[DFT (LDA)] dibismuth tritelluride [R-3m, #166], 2D sheet, 3 layers: conduction band minimum below the vacuum level = 4.52 eV [experiment: Bi2Te3 (R-3m): electron affinity = 5.2 eV]
[DFT-PBEsol] YSc2InN4 [I-4m2], neutral Y vacancy, 32-atom cell: average outward displacement of the defect's nearest neighbors = 0.073 Å, maximum host-atom displacement = 0.120 Å
[DFT-PBEsol] NbTaK2O6 [Fm-3m, #225], neutral missing potassium atom, 40-atom cell (remark: doubtful): total spin magnetic moment of the cell = 0.133 μ_B, largest atomic spin magnetic moment = 0.006 μ_B
[DFT-PBEsol] Ta3Ca2BaO9 [P-3m1, #164]: ρ_calc = 7.688 g/cc, avg. NN distance r_NN = 2.142 Å, cell length a = 5.694 Å, lattice parameter c = 6.957 Å, average distance d_avg from Ba to the 12 nearest atoms = 2.875 Å, average distance d_avg from Ca to the 12 nearest atoms = 2.835 Å
[r2SCAN+D3(BJ)] InGaSSe [P63mc]: effective mass of electrons = 0.16 m₀
[DFT-PBE] InSi2TaO8 [I-4m2, #119], neutral missing oxygen atom (2-fold site), 36-atom cell: calculated widest gap in the density of states around E_F = 1.976 eV, calculated energy of the lowest unoccupied state relative to the highest occupied state = 1.976 eV
[PW91] Ge3Si5 [R3m, #160], neutral missing germanium atom (site 3 of 3), 32-atom cell, Si-rich (remark: doubtful: it includes the strain energy of another functional's geometry): E_form = 3.12 eV
[DFT-r2SCAN] Sn6Hf2PS15 [Cm, #8], far pair: total spin magnetic moment of the cell = 2 μ_B, largest atomic spin magnetic moment = 0.465 μ_B, E(pair) − E(isolated defects) = 0.254 eV
[PET-MAD-S 1.6 (machine-learned potential)] GaAlS3 [Cc], (010) surface, 9.6 Å film: surface energy γ = 0.56 J m-2
[DFT-PBEsol] diniobium pentoxide [Pmmn, #59], (010) surface, 6.4 Å film: conduction band minimum below the vacuum level = 3.98 eV [experiment: Nb2O5 (phase not stated): electron affinity = 4.25 eV (from conduction band minimum versus vacuum)]
[DFT-r2SCAN] Ni2Fe3 [C2/m, #12], neutral oxygen in an interstitial position, 30-atom cell, Ni-rich (remark: doubtful: it includes the strain energy of another functional's geometry): E_form = -0.90 eV
[LAK] MoWS3Se [Pm, #6], 2D sheet, 2 layers (remark: doubtful): ionization potential = 5.85 eV